DFT results

crystal  symmetry  case  theory  result
monoclinic CoAlSi  P2₁/m  -  HSE03  volume 13.3 Å³ per atom
BeCd3S4  I-42m  on the lattice of BeCd3Se4  r2SCAN meta-GGA  calculated smallest direct gap 1.725 eV
orthorhombic TiTaPtAl₅  Pmm2  -  AM05  density of states within about 0.2 eV of the Fermi level 0.499 states/eV per atom
tetragonal CaNbP  P4/nmm  -  PET-MAD-S 1.6 (machine-learned potential)  elastic constant C44 62.26 GPa; Poisson's ratio (Hill average) 0.309